Calculations on monoclinic SrHfSiO5 (C2/c) with DFT (r2SCAN) yield a ρ_calc of 5.82 g/cm3, an energy above the lowest-energy combination of other phases of 10 meV/atom and an energy of cohesion of 6.84 eV/atom.

With r2SCAN+rVV10, we obtain for monoclinic CaY2ZrS6 (C2/m) a ρ_calc of 3.30 g/cm3, an energy above the lowest-energy combination of other phases of 46 meV/atom and an energy of cohesion of 5.76 eV/atom.

With DFT (r2SCAN), we obtain for triclinic Lu6PdCl10 (P-1) a total magnetic moment per atom of 0.0 Bohr magnetons per atom.

Calculations on tetragonal ErGa6 (P4/nbm) with DFT (r2SCAN) yield an average volume per atom of 19 Å³ per atom.

With vdW-DF3-opt2, we obtain for tetragonal MgMoS4 (P-42m) an E_form of -0.6 eV/atom.

Calculations on tetragonal NdFe2Si2 (I4/mmm) with DFT (r2SCAN) (remark: 4f moments left out) yield a largest local moment of 2.66 μB, a saturation magnetization of 0.72 T, an absolute spin polarisation at the Fermi level of 12 % and an energy gain of the FM state over the most stable alternative spin configuration of 28 meV per magnetic atom.

Calculations on rhombohedral Ag (R-3m) with r2SCAN+rVV10 yield a ρ_calc of 10.57 g/cm3, an energy above the lowest-energy combination of other phases of 3 meV/atom, an energy of cohesion of 3.17 eV/atom and a total DOS at the Fermi energy of 0.27 per eV per atom. Experiment gives Ag (Fm-3m) a cohesive energy of 284 kJ/mol. Experiment gives Ag (phase not stated) a density of 10.5 g/cm³ (293 K, cubic).

Calculations on orthorhombic Na2SnGeP2 (Pmn2_1) with hybrid DFT (HSE06) yield a calculated energy band gap of 1.0 eV.

Calculations on ErIr3B (Pm-3m) with DFT (r2SCAN) yield an average volume per atom of 15 Å³ per atom.

With DFT (r2SCAN), we obtain for orthorhombic Li7Ti16N24 (Cmmm) a total magnetic moment per atom of 0.0 Bohr magnetons per atom.

Calculations on rhombohedral In4TiSe2S6 (R3m) with r2SCAN+rVV10 yield a total magnetic moment per atom of 0.0 Bohr magnetons per atom.

With DFT (r2SCAN), we obtain for CuAuGa (P-62m) a ρ_calc of 12.39 g/cm3, an energy above the lowest-energy combination of other phases of 82 meV/atom, an energy of cohesion of 3.46 eV/atom and a total DOS at the Fermi energy of 0.31 per eV per atom.